hybrid DFT (HSE06) run on Ba6HfO8 (space group Fm-3m) finished: clamped-ion dielectric permittivity ε(∞) = 3.43, RI = 1.85, birefringence = 0.000, below-bandgap Fresnel reflectance = 0.089, electronic polarizability αe = 33.3 Å³ per formula unit
DFT (r2SCAN) run on HfPN3 (space group C2/c) finished: clamped-ion dielectric permittivity ε(∞) = 6.23, lattice contribution to the permittivity ε_latt = 13.0, RI = 2.50, birefringence = 0.148, below-bandgap Fresnel reflectance = 0.183, electronic polarizability αe = 8.20 Å³ per formula unit
hybrid DFT (HSE06) run on Sr4Ta2O9 (space group P63/m) finished: clamped-ion dielectric permittivity ε(∞) = 3.29, RI = 1.81, birefringence = 0.096, below-bandgap Fresnel reflectance = 0.084, electronic polarizability αe = 24.3 Å³ per formula unit
DFT (r2SCAN) run on SbO2 (space group Pna21) finished: clamped-ion dielectric permittivity ε(∞) = 4.80, lattice contribution to the permittivity ε_latt = 13.5, RI = 2.19, birefringence = 0.123, below-bandgap Fresnel reflectance = 0.139, electronic polarizability αe = 5.22 Å³ per formula unit [experimental value: refractive index = 2 (cervantite, at 589 nm, single value listed)]